With PBEsol+DMFT, we obtain for Nb2MnRu in Fm-3m a theoretical E_gap of 0.00 eV.